First-principles data

O vacancy in amorphous In–Ga–O with a cation ratio In:Ga of 3:1, 180-atom sample no. 2 by HSE06 + transition-state theory with r2SCAN prefactors (remark: a learned potential made the glass; not checked against measurements) => effective activation energy of defect diffusion, charge state +2, 100 to 400 °C 1.72 eV, log10 of the pre-exponential factor of the diffusion coefficient in cm²/s, q = +2, from 100 to 400 °C -0.6
interstitial H in amorphous In-Ga oxide (In:Ga = 1:5), 180-atom sample no. 7 by HISS + transition-state theory with r2SCAN prefactors (remark: a learned potential made the glass; the activation energy is too high, to judge by measurements) => effective activation energy of defect diffusion, charge state +1, 100 to 400 °C 1.53 eV, log10 of the pre-exponential factor of the diffusion coefficient in cm²/s, q = +1, from 100 to 400 °C -0.7
H_i in amorphous InGaZnO$_{4}$ with a low mass density of 5.24 g/cm³, 168-atom sample no. 6 by HSE06 + transition-state theory with r2SCAN prefactors (remark: a learned potential made the glass; the activation energy is too high, to judge by measurements) => effective activation energy of defect diffusion, charge state +1, 100 to 400 °C 1.44 eV, log10 of the pre-exponential factor of the diffusion coefficient in cm²/s, q = +1, from 100 to 400 °C -1.5
interstitial H in amorphous In-Ga-Zn-O with an In:Ga:Zn atomic ratio of 1:4:1, 174-atom sample no. 5 by HSE06 + transition-state theory with r2SCAN prefactors (remark: a learned potential made the glass; the activation energy is too high, to judge by measurements) => effective activation energy of defect diffusion, charge state +1, 100 to 400 °C 1.56 eV, log10 of the pre-exponential factor of the diffusion coefficient in cm²/s, q = +1, from 100 to 400 °C -0.6
interstitial H in amorphous In-Ga-Zn oxide (In:Ga:Zn = 1:2:1), 171-atom sample no. 1 by DD-PBE0 + transition-state theory with r2SCAN prefactors (remark: a learned potential made the glass; the activation energy is too high, to judge by measurements) => effective activation energy of defect diffusion, charge state +1, 100 to 400 °C 1.33 eV, log10 of the pre-exponential factor of the diffusion coefficient in cm²/s, q = +1, from 100 to 400 °C -1.2
hydrogen interstitial in a-In$_{2}$O$_{3}$, mean over samples by HSE06 + transition-state theory with r2SCAN prefactors (remark: a learned potential made the glass; the activation energy is too high, to judge by measurements) => effective activation energy of defect diffusion, charge state +1, 100 to 400 °C 1.24 eV
H at an interstitial site in amorphous Ga-Zn oxide (Ga:Zn = 1:2 at. ratio), 156-atom sample no. 1 by HSE06 + transition-state theory with r2SCAN prefactors (remark: a learned potential made the glass; the activation energy is too high, to judge by measurements) => effective activation energy of defect diffusion, charge state +1, 100 to 400 °C 1.17 eV, log10 of the pre-exponential factor of the diffusion coefficient in cm²/s, q = +1, from 100 to 400 °C -2.1
interstitial H in amorphous In-Ga-Zn oxide (In:Ga:Zn = 5:1:6), 162-atom sample no. 2 by r2SCAN + transition-state theory (remark: a learned potential made the glass; the activation energy is too high, to judge by measurements) => effective activation energy of defect diffusion, charge state +1, 100 to 400 °C 0.95 eV, log10 of the pre-exponential factor of the diffusion coefficient in cm²/s, q = +1, from 100 to 400 °C -2.0
H at an interstitial site in amorphous In-Ga oxide (In:Ga = 1:1 at. ratio), 180-atom sample no. 2 by HSE06 (relaxed in HSE06) + transition-state theory with r2SCAN prefactors (remark: a learned potential made the glass; the activation energy is too high, to judge by measurements; the highest saddle's energy is only estimated) => effective activation energy of defect diffusion, charge state +1, 100 to 400 °C 1.31 eV, log10 of the pre-exponential factor of the diffusion coefficient in cm²/s, q = +1, from 100 to 400 °C -1.0
interstitial H in amorphous In-Ga-Zn-O with an In:Ga:Zn atomic ratio of 1:3:6, 154-atom sample no. 6 by HSE06 + transition-state theory with r2SCAN prefactors (remark: a learned potential made the glass; the activation energy is too high, to judge by measurements) => effective activation energy of defect diffusion, charge state +1, 100 to 400 °C 0.93 eV, log10 of the pre-exponential factor of the diffusion coefficient in cm²/s, q = +1, from 100 to 400 °C -1.5
O vacancy in amorphous In–Ga–O with a cation ratio In:Ga of 1:2, 180-atom sample no. 6 by r2SCAN + transition-state theory (remark: a learned potential made the glass; not checked against measurements; corrected for the glass's own relaxation) => effective activation energy of defect diffusion, charge state +2, 100 to 400 °C 1.64 eV, log10 of the pre-exponential factor of the diffusion coefficient in cm²/s, q = +2, from 100 to 400 °C 0.0
interstitial H in amorphous In-Ga-Zn oxide (In:Ga:Zn = 4:1:1), 174-atom sample no. 3 by r2SCAN + transition-state theory (remark: a learned potential made the glass; the activation energy is too high, to judge by measurements) => effective activation energy of defect diffusion, charge state +1, 100 to 400 °C 1.34 eV, log10 of the pre-exponential factor of the diffusion coefficient in cm²/s, q = +1, from 100 to 400 °C -1.0